Simulation summary

Task: estimate the r²SCAN result for Ag2ZnSnS4 (space group Pmc21).
Answer: enthalpy of formation -0.46 eV/atom

Task: estimate the r2SCAN+rVV10 result for Bi3Te2Se (space group P-3m1).
Answer: a-axis length 4.345 Å and c 24.44 Å